Simulation summary

optB88-vdW//rev-vdW-DF2 predicts that the reaction RuCl2(CO)3(g) + 1/2 N2H4(g) → Ru(s) + 3 CO(g) + 1/2 N2(g) + 2 HCl(g) (remark: this method missed its lab check, putting depositions too far uphill) has an electronic reaction energy ΔE_r of 2.12 eV, a ΔG_rxn (200 °C, each gas at 1 bar) of -0.87 eV, a ΔG_rxn (300 °C, each gas at 1 bar) of -1.41 eV and a ΔG_rxn (400 °C, each gas at 1 bar) of -1.95 eV.
rev-vdW-DF2 gives the reaction Rh(acac)(cod)(g) + 25/2 H2(g) → Rh(s) + 2 CO(g) + 11 CH4(g) (acac: acetylacetonate, cod: 1,5-cyclooctadiene) (remark: this method missed its lab check, putting depositions too far uphill) an electronic reaction energy ΔE_r of -8.04 eV, a ΔG_rxn (200 °C, each gas at 1 bar) of -7.51 eV, a ΔG_rxn (300 °C, each gas at 1 bar) of -7.71 eV and a ΔG_rxn (400 °C, each gas at 1 bar) of -7.86 eV.
RPBE//rev-vdW-DF2 gives the reaction IrH(PF3)4(g) + 9/2 N2O(g) → Ir(s) + 4 POF3(g) + 9/2 N2(g) + 1/2 H2O(g) (remark: this method missed its lab check, putting depositions too far uphill) an electronic reaction energy ΔE_r of -11.52 eV, a ΔG_rxn (200 °C, each gas at 1 bar) of -14.06 eV, a ΔG_rxn (300 °C, each gas at 1 bar) of -14.55 eV and a ΔG_rxn (400 °C, each gas at 1 bar) of -15.03 eV.
optB88-vdW//rev-vdW-DF2 gives the reaction Mo(acac)3(g) + 6 O3(g) → Mo(s) + 9 CO2(g) + 6 CO(g) + 21/2 H2(g) (acac: acetylacetonate) (remark: this method missed its lab check, putting depositions too far uphill) an electronic reaction energy ΔE_r of -33.32 eV, a ΔG_rxn (200 °C, each gas at 1 bar) of -47.40 eV, a ΔG_rxn (300 °C, each gas at 1 bar) of -49.88 eV and a ΔG_rxn (400 °C, each gas at 1 bar) of -52.37 eV.
RPBE//rev-vdW-DF2 gives the reaction 1/2 [IrCl3]2(g) + 5/4 SiH3Cl(g) → IrSi(s) + 1/4 SiHCl3(g) + 7/2 HCl(g) (remark: this method missed its lab check, putting depositions too far uphill) an electronic reaction energy ΔE_r of -2.84 eV, a ΔG_rxn (200 °C, each gas at 1 bar) of -4.04 eV, a ΔG_rxn (300 °C, each gas at 1 bar) of -4.28 eV and a ΔG_rxn (400 °C, each gas at 1 bar) of -4.52 eV.
RPBE//rev-vdW-DF2 predicts that WSi2(s) formation via WCl6(g) + 5/3 Si3H8(g) → WSi2(s) + 3 SiCl2(g) + 20/3 H2(g) (remark: this method missed its lab check, putting depositions too far uphill) has an electronic reaction energy ΔE_r of -0.76 eV, a ΔG_rxn (200 °C, each gas at 1 bar) of -5.19 eV, a ΔG_rxn (300 °C, each gas at 1 bar) of -6.02 eV and a ΔG_rxn (400 °C, each gas at 1 bar) of -6.85 eV.
RPBE//rev-vdW-DF2 gives the reaction 3 Ir(acac)3(g) + 5 SiH4(g) → Ir3Si5(s) + 9/2 CH3CHCH2(g) + 9 CH2CO(g) + 9/2 C2H4(g) + 9/2 CO2(g) + 10 H2(g) (acac: acetylacetonate) (remark: this method missed its lab check, putting depositions too far uphill) an electronic reaction energy ΔE_r of 3.75 eV, a ΔG_rxn (200 °C, each gas at 1 bar) of -16.42 eV, a ΔG_rxn (300 °C, each gas at 1 bar) of -20.18 eV and a ΔG_rxn (400 °C, each gas at 1 bar) of -23.92 eV.
r2SCAN+rVV10//rev-vdW-DF2 predicts that the reaction MoCl5(g) + 13/2 SiH2I2(g) → MoSi2(s) + 5/4 SiCl4(g) + 13/4 SiI4(g) + 13/2 H2(g) (remark: this method missed its lab check, putting depositions too far uphill) has an electronic reaction energy ΔE_r of -5.05 eV, a ΔG_rxn (200 °C, each gas at 1 bar) of -6.17 eV, a ΔG_rxn (300 °C, each gas at 1 bar) of -6.37 eV and a ΔG_rxn (400 °C, each gas at 1 bar) of -6.57 eV.
r2SCAN+rVV10//rev-vdW-DF2 predicts that the reaction 3 Al(CH3CH(CH2)CH3)3(g) + Ti(N(CH3)2)3Cp(g) → Al3Ti(s) + 9 CH3C(CH2)CH3(g) + 3 CH3NCH2(g) + 5/2 C2H4(g) + 7/2 H2(g) (remark: this method missed its lab check, putting depositions too far uphill) has an electronic reaction energy ΔE_r of 11.59 eV, a ΔG_rxn (200 °C, each gas at 1 bar) of -0.10 eV, a ΔG_rxn (300 °C, each gas at 1 bar) of -2.22 eV and a ΔG_rxn (400 °C, each gas at 1 bar) of -4.34 eV.
r2SCAN+rVV10//rev-vdW-DF2 predicts that the reaction 7/4 TiI4(g) + 1/2 Si2Cl6(g) + 7/2 H2(g) → TiSi(s) + 3/4 TiCl4(g) + 7 HI(g) (remark: this method missed its lab check, putting depositions too far uphill) has an electronic reaction energy ΔE_r of 5.19 eV, a ΔG_rxn (200 °C, each gas at 1 bar) of 3.57 eV, a ΔG_rxn (300 °C, each gas at 1 bar) of 3.28 eV and a ΔG_rxn (400 °C, each gas at 1 bar) of 2.99 eV.